DFT results

compound  case  method  remark  result
solid Y(C10H10F7O2)3(bipy) (C10H10F7O2 has SMILES CC(C)(C)C(=O)C=C([O-])C(F)(F)C(F)(F)C(F)(F)F)  hypothetical molecular crystal, P21/c, primitive cell containing 4 f.u., structure prototype: the Dy analog  rev-vdW-DF2  -  density ρ 1.632 g/cm3; lattice repeat distance along the unique axis 20.408 Å
Ta48Si12C40 (amorphous)  from a melt-quench simulation  GGA-PBEsol  some light atoms bonded to each other; a learned potential made the glass  density (ρ) 12.5 g/cm3
Ti45Si30C25 (amorphous)  from a melt-quench simulation  GGA-PBEsol  some light atoms bonded to each other; a learned potential made the glass  density (ρ) 4.28 g/cm3
Mo36Si54N10 (amorphous)  from a melt-quench simulation  GGA-PBEsol  a learned potential made the glass  density (ρ) 6.09 g/cm3